DFT results

HSE06-D3(BJ)//r2SCAN+rVV10 run on amorphous Si3N4 with 4.3 NH2 and 4.3 NH per nm², H2O adsorbed on a full inhibitor layer of acetylacetone (enol) (bound by Hacac + NH2* → C5H7O2* + NH3; 3.4 per nm²), 1.16 nm² cell (remark: r2SCAN+rVV10 missed its lab check on layers' densities and losses; one patch of a glass that a learned potential made; the slab has a lower form) finished: molecular adsorption energy, E(surface + molecule) − E(surface) − E(molecule) = -0.37 eV
ωB97M-V//r2SCAN+rVV10 run on methylated a-SiO2 slab modeling SiOCH, bearing 2.8 Si-CH3 groups and 1.4 OH groups per nm², (diisopropylamino)silane adsorbed, 1.45 nm² periodic slab model (remark: not checked against measurements; one patch of a glass that a learned potential made; the slab may have a lower form) finished: molecular adsorption energy, E(surface + molecule) − E(surface) − E(molecule) = -0.80 eV
r2SCAN+rVV10 run on bare (0001) face of ruthenium, (ethylcyclopentadienyl)(pyrrolyl)ruthenium adsorbed on a full inhibitor layer of acetic acid (bound by AcOH → C2H3O2* + ½ H2; 7.6 per nm²), less one molecule per cell,, 1.57 nm² periodic slab model (remark: not checked against measurements) finished: molecular adsorption energy, E(surface + molecule) − E(surface) − E(molecule) = -0.63 eV
r2SCAN+rVV10 run on bare (110) face of tungsten, MoCl5 adsorbed on a full inhibitor layer of 1-hexyne (bound by BuCCH → C6H9* + ½ H2; 5.4 per nm²), less one molecule per cell,, 1.48 nm² periodic slab model (remark: not checked against measurements; the adsorbed precursor is ionized, so this holds only at about one per cell) finished: molecular adsorption energy, E(surface + molecule) − E(surface) − E(molecule) = -1.33 eV